Computed values

crystal; symmetry; case; method; remark; result
Si(100)-p(2×2) (clean, buckled dimers); -; band of the torsion of CH3 bonded to N (one mode per cell) at the reacting site after the step Hf(NEtMe)4 → Hf(NEtMe)3* + NEtMe*, 1.2 nm² per periodic cell; r²SCAN+rVV10; the product may have lower forms; harmonic frequency 324 1/cm
a-Al2O3 surface at a coverage of 7.2 OH/nm²; -; band of the antisymmetric deformation of CH3 bonded to Si (6 modes per cell) at the reacting site after the step O-H* + SiMe3(NMe2) → O-SiMe3* + HNMe2, 1.1 nm² per periodic cell; rev-vdW-DF2; "such values missed their lab check in r2SCAN+rVV10; one small patch, and a learned potential made the glass; the product may have lower forms"; intensity-weighted band centre (harmonic) 1411 1/cm
α-cristobalite SiO2(101) with 4.9 NH2 per nm²; -; "band of the rock of CH3 bonded to Si (the 2nd highest in wavenumber of 3 such; 2 modes per cell) at the reacting site after the step N-H* + SiMe3(NMe2) → N-SiMe3* + HNMe2, 1.6 nm² cell"; r²SCAN+rVV10; "such values missed their lab check in r2SCAN+rVV10; one of several forms of this termination; the product may have lower forms"; intensity-weighted band centre (harmonic) 776 1/cm
clean (110) surface of molybdenum; -; "band of the up-and-down vibration of H bonded to three Mo (mixed with the in-plane vibration of H bonded to three Mo; one mode per cell) at the reacting site after the step EtSH → SEt* + H* (EtSH dissociates at a bond to H), 1.1 nm² per periodic cell"; rev-vdW-DF2; "such values missed their lab check in r2SCAN+rVV10; the product may have lower forms"; harmonic frequency 1224 1/cm
gaseous FeOCl⁻; -; quintet, anion of: chlorooxoiron; ωB97X-D3(BJ); -; "harmonic vibrational wavenumber (mode 1 of 4, in increasing order) 126 1/cm; harmonic vibrational wavenumber (mode 2 of 4, in increasing order) 129 1/cm; harmonic vibrational wavenumber (mode 3 of 4, in increasing order) 317 1/cm; harmonic vibrational wavenumber (mode 4 of 4, in increasing order) 869 1/cm"
gaseous CFClI⁻; -; singlet, anion of: chlorofluoroiodomethyl radical; ωB97X-D3(BJ); -; "harmonic vibrational wavenumber (mode 1 of 6, in increasing order) 121 1/cm; harmonic vibrational wavenumber (mode 2 of 6, in increasing order) 194 1/cm; harmonic vibrational wavenumber (mode 3 of 6, in increasing order) 360 1/cm; harmonic vibrational wavenumber (mode 4 of 6, in increasing order) 442 1/cm; harmonic vibrational wavenumber (mode 5 of 6, in increasing order) 585 1/cm; harmonic vibrational wavenumber (mode 6 of 6, in increasing order) 976 1/cm"
C; Fd-3m; Al on C's site next to interstitial H, charge 0, Cs symmetry, local vibrational mode: the highest of 2, an asymmetric C-H-Al stretch; PBEsol at r²SCAN's lattice; -; harmonic vibrational frequency 2542 1/cm
gaseous TaOI2⁺; -; singlet, cation of: diiodooxotantalum; ωB97X-D3(BJ); -; "harmonic vibrational wavenumber (mode 1 of 6, in increasing order) 59 1/cm; harmonic vibrational wavenumber (mode 2 of 6, in increasing order) 153 1/cm; harmonic vibrational wavenumber (mode 3 of 6, in increasing order) 204 1/cm; harmonic vibrational wavenumber (mode 4 of 6, in increasing order) 249 1/cm; harmonic vibrational wavenumber (mode 5 of 6, in increasing order) 287 1/cm; harmonic vibrational wavenumber (mode 6 of 6, in increasing order) 1088 1/cm"
HfZrO4; Pc, #7; defect pair of a substitutional silicon impurity at the hafnium site and a vacant zirconium site, polar orthorhombic phase, Hf and Zr in alternate (001) planes, charge -4, C1 symmetry, local vibrational mode: the 3rd highest of 4, mostly of atoms other than the defect's Si; PBEsol at r²SCAN's lattice; its lab check passed, but had no case like this; harmonic vibrational frequency 809 1/cm
hydroxylated monoclinic HfO2(-111), with 2.3 terminal OH and 2.3 bridging OH per nm²; -; band of the antisymmetric C-O stretch of O bonded to C and Hf (one mode per cell) at the reacting site after the step OH* + CF3COOH → O2CCF3* + H2O, 1.3 nm² cell; rev-vdW-DF2; "such values missed their lab check in r2SCAN+rVV10; the product may have lower forms"; harmonic frequency 1608 1/cm
otherwise hydrogen-covered germanium (110) face; -; "band of the wag of SiH2 bonded to C and Ge (mixed with the rock of CH3 bonded to Si; Si-C stretch of CH3 bonded to Si; one mode per cell) at the reacting site after the step SiH3CH3(g) → SiH2CH3* + H* (at two bonded surface atoms (bare Ge and bare Ge)), 1.4 nm² per periodic cell"; r²SCAN+rVV10; the product may have lower forms; "harmonic frequency 669 1/cm; harmonic wavenumber after deuteration (H → D) 492 1/cm"
4H-SiC; -; defect pair of a substitutional scandium impurity at the silicon site and the carbon self-interstitial, 4H polytype, charge +1, Cs symmetry, local vibrational mode: the only one, mainly a stretch of C-C; RPBE at r²SCAN's lattice; -; harmonic vibrational frequency 1689 1/cm